TaN (P-6m2, #187), WC-type, (10-11)[-12-10] shear, other stress components relaxed | PBEsol (remark: not checked against measurements) | engineering shear strain at the peak stress 17.5 %
BaTiO3 (P4mm, #99), tetragonal perovskite structure, in shear on (010) along [100], other stresses relaxed | PBEsol (remark: not checked against measurements; in r2SCAN the structure is unstable, or nearly so, even before it's strained; earlier instabilities weren't tested) | engineering shear strain at the peak stress 24.5 %